DFT results

Within PBEsol + Landauer transport, Mg at the Σ3 (111)[1-10] symmetric tilt grain boundary (coherent twin) in fcc Rh (substituting for Rh, 3.2 solute atoms per nm²) (remark: the same calculation in r2SCAN missed its lab check on pure metals' clean boundaries; may not be converged) is found to have a Δγ_GB (specific resistance change from the clean GB) of 0.221 fΩ m², a resistance-area product of 0.299 fΩ m², an average electron reflection coefficient of 39.7 % and a specific Landauer conductance (per unit area) of 1.329 ×10¹⁵ S/m².

Within r2SCAN+rVV10 on rev-vdW-DF2 geometries, an ordered monolayer of the amine C18H39N (R-NH2 → RNH2*, R = octadecyl) on clean palladium (111) surface (coverage 3.81 molecules nm⁻², 1 per surface cell) (remark: this kind of calculation missed its lab check; r2SCAN+rVV10's magnetism here may be an artefact; such changes were mostly too negative) is found to have a change in work function after coating (Δφ) of -2.75 eV.

Ni(CH2CHCH2)Cp adsorbed on Ni/Si-terminated NiSi(111) precovered with 5.2 Cl per nm² (simulation cell of 1.16 nm² in the surface plane) was studied in RPBE//rev-vdW-DF2 (remark: the same calculation in rev-vdW-DF2 missed its lab check on clean surfaces; the search may have missed a lower arrangement of the layer), where its E_f relative to CpNi(allyl)(g) equals 0.28 eV.

Within PBEsol on HSE06 geometries, Al on Zr's site next to F on O's site in HfZrO4 in Pc (polar orthorhombic phase, Hf and Zr in alternate (001) planes, charge -1, spin 1/2, on the O site with 1 Hf and 2 Zr at a mean 2.11 Å, about C1 symmetry, nucleus: O with 2 Zr at 2.11 to 2.31 Å and 2 Hf at 2.13 to 2.18 Å, 2.31 Å from the atom with the most spin) is found to have an isotropic ¹⁷O HFCC of -5.27 MHz, a ¹⁷O dipolar hyperfine coupling T (A∥ = a_iso + 2T) of -5.64 MHz, a C_Q(¹⁷O) of -0.96 MHz and a ∫(ρ↑ − ρ↓) dV over the atom's Voronoi cell of 0.074 electrons.

the protolytic elimination of H2 from GeH3OH + H2O to form GeH2(OH)2 in the gas phase was studied in r2SCAN-D4//ωB97X-D3(BJ) (remark: the same calculation in ωB97M-V missed its lab check on activation energies), where its enthalpy barrier at 298 K with respect to the free reactants on the singlet potential energy surface equals 139.9 kJ mol⁻¹.

a ferroelectric Pca2_1 HfO2(001) film sandwiched between Rh(110) electrodes under short-circuit conditions (8 cation planes thick, fcc Rh strained to fit the film, abrupt single-domain model, polarization counted from cubic fluorite, polarized from bottom to top, with one O moved from the film's outermost layer into the electrode at the bottom interface, one per 79 Å², neutral cell) was studied in LDA on r2SCAN+rVV10 geometries (remark: the same calculation in r2SCAN+rVV10 missed its lab check), where its energy to remove that O from the film and insert it into the electrode equals 2.78 eV.

Re on Ti's site in rutile TiO2 in P42/mnm (net spin 2 μB at charge +1 and 3 μB at charge 0, in a metastable form at charge +1) was studied in HSE06 + one-dimensional multiphonon theory (remark: the carrier changes its orbital on the way; depends on the cell's size; from an extrapolated curve; other routes probably dominate; such values missed their lab check badly, and real capture can be far faster), where its σ_n(T = 300 K) for direct multiphonon capture of an electron at a defect of charge +1 equals 1.4e-17 cm², its σ_n(T = 150 K) for direct multiphonon capture of an electron at a defect of charge +1 equals 1.4e-17 cm², its σ_n(T = 450 K) for direct multiphonon capture of an electron at a defect of charge +1 equals 1.5e-17 cm², its C_n (300 K, direct multiphonon capture, defect charge q = +1 before capture) equals 1.7e-10 cm³/s and its local Arrhenius activation energy of the electron-capture cross-section σ_n at about 300 K, trap charge +1 before capture equals 0.00 eV.

Within rev-vdW-DF2, the reaction MoCp(CO)2(NO)* → MoCp(CO)2* + NO* on Mo(321) precovered with 10.8 NH per nm² (simulation cell of 1.67 nm² in the surface plane) (remark: this method missed its lab check on clean surfaces' barriers; the barrier may be far too high, as the path may not begin at the reactant's lowest pose; only an estimate, as no saddle converged; it binds differently on the clean surface; the clean surface's value is doubtful) is found to have a transition-state energy relative to that on the clean surface, both referenced to the gas phase of 4.85 eV.